Calculated properties

formula; symmetry; case; method; result; observed
GaAl2Bi3; Imm2; -; r²SCAN+rVV10; volume per atom 31.8 A^3/atom; -
wurtzite CdSe; -; +1.2% biaxial strain in the (0001) plane; HSE06; calculated min. direct gap 1.136 eV; unstrained CdSe (α, P63mc): band gap 1.74 eV (298 K)